crystal, space group, case, theory, remark, result
amorphous indium gallium oxide with an atomic In:Ga ratio of 3:1, -, "O atom (bonded to 3 In and 1 Ga; 2.62 Å from the defect) at an O vacancy holding two H (charge 0; as two H on metals; the missing O was bonded to 1 In and 2 Ga; nearest metals Ga at 1.9 Å, Ga at 2.0 Å, In at 2.3 Å, In at 3.2 Å and Ga at 3.2 Å)", r²SCAN, not checked against measurements; a learned potential made the glass; with the core hole its sign may differ, "initial-state chemical shift of the O 1s binding energy from its mean in the defect-free film 0.70 eV; O 1s binding energy shift in the initial-state approximation, relative to the same atom without the defect -0.02 eV"
amorphous Al2O3 with 7.2 OH per nm², -, "reaction [C2H5O]* + Hf(NMe2)4 → NMe2* + [C2H5O]Hf(NMe2)3 (Hf(NMe2)4 = tetrakis(dimethylamido)hafnium) at a full inhibitor layer of ethanol (bound by EtOH + OH* → C2H5O* + H2O; 5.4 per nm²), less one molecule per cell,, 1.11 nm² cell", optB88-vdW//r2SCAN+rVV10, "not checked against measurements; from a constrained structure, not a true saddle; one patch of a glass that a learned potential made; the slab has a lower form", apparent activation energy relative to the separated reactants 0.03 eV; energy barrier with respect to the adsorbed state 1.23 eV
4H-SiC, No. 186, "V_C–B_Si pair, on the hexagonal site of C and the quasi-cubic site of Si, net spin 1 μB at charge 0 and 0 μB at charge -1", r²SCAN, -, total mass-weighted distortion ΔQ (0/-1) 1.72 amu^½ Å; largest atomic displacement between the 0 and -1 charge states 0.23 Å
the gas-phase dissociative electron attachment e⁻ + OsS3 → OsS2 + S⁻, -, -, ωB97M-V//ωB97X-D3(BJ), not checked against measurements, 0 K thermochemical threshold energy 2.55 eV
reaction RhH* + H* → Rh* + H2* on Al/Rh-terminated RhAl(110), -, -, RPBE//rev-vdW-DF2, "only an estimate, as no saddle converged", energy barrier measured from the isolated adsorbed reactants 1.35 eV
Ag4 cluster adsorbed on the clean (-111) surface of monoclinic HfO2, -, unreacted with the surface, rev-vdW-DF2, the same calculation in r2SCAN+rVV10 missed its lab check, energy of the heaped or upright form less the flat-lying form 0.12 eV
hydrogenated amorphous silicon carbonitride (SiCN:H) with 39% H (modelled as Si36N22C28H54), -, "reaction Si-H + CH3OH → Si-OCH3 + H2 of one molecule with one Si-H bond, at one 1.49 Å bond picked for a low transition state, with the attacked Si bonded to 1 H, 2 N and 1 C, and the leaving H to 1 Si", transition-state theory on r2SCAN+rVV10, not checked against measurements; the glass is a bond-switching model; other bonds change too; may be several orders of magnitude too high; no tunnelling or back reaction, "log10 of the rate constant in s⁻¹ from the pre-reaction complex at 25 °C -14.9; base-10 logarithm of the per-bond reaction rate in s⁻¹ under equilibrium with the gas phase (p = 1 bar, T = 25 °C) -15.0"
[Cu(C7H4O3)(H2O)4](aq), -, "octahedral, doublet, ligand bound by 1 carboxyl O and 1 phenolic O; ligand, in any protonation state: salicylate", ωB97M-V/SMD//B3LYP-D4 with 12 explicit outer waters, -, net intrinsic atomic orbital charge of the outer-sphere water molecules 0.05 e
an isolated pair of neutral Ga and Bi atoms, -, "lowest electronic state found, relative to the separate atoms", scalar-relativistic Hartree-Fock, not checked against measurements, interaction potential at an internuclear distance of 0.8 Å 575.7 eV; interaction potential at an internuclear distance of 0.9 Å 354.3 eV; interaction potential at an internuclear distance of 1 Å 219.4 eV
gaseous BF3(thf), -, name: trifluoro(tetrahydrofuran)boron, binary-encounter-Bethe (BEB) theory on Hartree-Fock orbitals with an ωB97M-V threshold, not checked against measurements, total electron-impact ionization cross section at 100 eV 14.3 Å²; total electron-impact ionization cross section at 200 eV 12.4 Å²; total electron-impact ionization cross section at 500 eV 7.84 Å²; total electron-impact ionization cross section at 1000 eV 4.90 Å²
amorphous In-Ga-Zn-O (In:Ga:Zn = 10:1:1), -, "In atom (bonded to 6 O; 3.69 Å from the defect) at interstitial H (charge -1; as a hydroxyl; nearest metals In at 2.6 Å, Ga at 2.7 Å, In at 2.7 Å, In at 3.1 Å and Zn at 3.2 Å)", HSE06 on r2SCAN geometries, "such values missed their lab check, which had only other elements; a learned potential made the glass; metals trap two of the electrons, and in HSE06 such forms are almost never as stable as charge +1; includes a lasting rearrangement of the glass", ¹¹⁵In C_Q 132 MHz
"titanium-doped tetragonal-phase HfO2 (P42/nmc), doping level 18.8% of cation sites", -, "stress-free, one quasi-random Hf26Ti6O64 cell", r²SCAN, "the same calculation in r2SCAN+rVV10 missed its lab check; the tetragonal cell is distorted, and is tetragonal only on average; the cell is held, and may deform if free", average clamped static dielectric constant 30.8; lowest principal static dielectric constant at constant strain 18.6; intermediate principal static dielectric constant (strain-clamped) 35.9; maximum principal value of the clamped static dielectric tensor (constant strain) 38.1
amorphous gallium zinc oxide with an atomic Ga:Zn ratio of 5:1, -, "O atom (bonded to 3 Ga; 2.83 Å from the defect) at an O vacancy holding one H (charge +1; as H on metal; the missing O was bonded to 3 Ga; nearest metals Ga at 1.7 Å, Ga at 1.8 Å, Ga at 2.2 Å, Ga at 3.5 Å and Ga at 3.5 Å)", LAK on r2SCAN geometries, such values missed their lab check; a learned potential made the glass, NQCC C_Q for ¹⁷O 5.82 MHz
"FE o-phase ZrO2 (Pca2_1) containing substitutional Y (12.5% of cations, filling adjacent bc cation planes in turn) and compensating O vacancies (3.12% of O sites)", -, "stress-free, Zr28Y4O62 cell", r2SCAN+rVV10, the polar phase is strongly distorted, effective number of nearest neighbors of Y 6.8; average length of bonds to Y 2.286 Å; effective number of nearest neighbors of Zr 6.6; average length of bonds to Zr 2.143 Å; effective number of nearest neighbors of O 3.4; average length of bonds to O 2.156 Å
GaN, -, "O_i, charge 0", r²SCAN, such values missed their lab check, average change in nitrogen 1s binding energy from its perfect-crystal value for 2 atoms 4.1 Å from the defect center (initial-state approximation) -0.16 eV; initial-state N 1s core-level binding energy shift relative to the pristine crystal for an atom 4.5 Å from the defect center 0.12 eV
coherent epitaxial Pd film on Au(110), -, -, r2SCAN+rVV10, this method missed its lab check on wetting, "mean adatom binding energy in the first ML, gas-phase atom reference (positive = bound) 4.29 eV; energy per atom to bury the first monolayer beneath the top substrate layer -0.26 eV"
Pt9Cu3B5, No. 189, r2SCAN structure, LAK, -, areal ballistic conductance for transport normal to the (0001) plane 0.495 ×10¹⁵ S/m²; areal ballistic conductance for transport normal to the (10-10) plane 0.170 ×10¹⁵ S/m²; areal ballistic conductance for transport normal to the (11-20) plane 0.166 ×10¹⁵ S/m²; areal ballistic conductance for transport normal to the (10-11) plane 0.465 ×10¹⁵ S/m²
bare TiN(100), -, "bis(ethylbenzene)molybdenum adsorbed on a full inhibitor layer of bis(dimethylamino)dimethylsilane (bound by SiMe2(NMe2)2 → SiC4H12N* + C2H6N*; 1.1 per nm²), less one molecule per cell,, 1.78 nm² cell", r2SCAN+rVV10, not checked against measurements; a structure isn't fully relaxed, ΔE_ads for the molecularly adsorbed state (negative = stable) -0.85 eV
second transition state in the aqueous cleavage of the Ge-O bond of Ge(OH)3-OSi(OH)3 (a cluster model of SiGe's oxide) by HF2⁻, -, "3 further explicit waters, etchant at 1 mol/L, associative path; at this point: Ge-O breaks and H transfer", ωB97M-V/SMD//B3LYP-D4, -, Ge-O Wiberg bond order (bond to the leaving group) 0.33; IAO partial charge of the central Ge 1.77 e; IAO charge on the leaving O -0.91 e
TiSi2, No. 70, "freestanding [100]-oriented nanowire, 0.47 nm in diameter,, with a the shortest axis and c the longest, 6 atoms per repeat, as Ti2Si4", PBEsol on rescaled r2SCAN geometries, this method missed its lab check on elements' work functions; partly reconstructed from the ideal cut, work function Φ 3.95 eV
cyclo[CH2CH2CH2CH2CH2CH]* on Ir(111), -, -, rev-vdW-DF2, -, shortest adsorbate-to-substrate C–Ir bond distance 2.16 Å; maximum C–C bond distance in the adsorbate 1.53 Å
GeH4 adsorbed on bare anatase TiO2(101), -, "coverage 0.86 per nm², intact", r2SCAN+rVV10, not checked against measurements, adsorbate binding energy E_b (more negative = stronger binding) -0.34 eV
"H abstraction from adsorbed AlH2(N(CH3)3), giving AlH(N(CH3)3)* + H*, on Al/Co-terminated CoAl(110)", -, -, harmonic transition-state theory on rev-vdW-DF2, this method missed its lab check on barriers, base-10 logarithm of the per-site reverse rate constant in s⁻¹ at 300 °C and unit coverages 9.8
Si2N2O, Cmc21, "O on N's site, charge -2, spin 1/2, about C1 symmetry, nucleus: Si with 1 O at 1.71 Å and 2 N at 1.78 to 1.82 Å, 2.58 Å from the atom with the most spin", HSE06, this charge is never the stable one; the isotropic part lacks core polarization, ²⁹Si principal hyperfine coupling constant (smallest in magnitude) 89.2 MHz; ²⁹Si hyperfine parameter A_2 (principal values ordered by magnitude) 134 MHz; silicon-29 hyperfine interaction along the principal axis of strongest coupling 145 MHz